{"compound": "Sr2Ni3Pd3Sn", "space_group": "P1", "method": "DFT (r2SCAN)", "density [g/cm³]": 7.865, "mean distance to the nearest neighbour [Å]": 2.623, "lattice constant a [Å]": 5.685, "lattice constant b [Å]": 5.723, "lattice constant c [Å]": 6.098, "mean distance from Pd to its 9 nearest neighbours [Å]": 2.807}
{"compound": "Pd5Al3", "space_group": "Pbam", "method": "r²SCAN+rVV10", "density of states within about 0.4 eV of the Fermi level [states/eV per atom]": 0.318}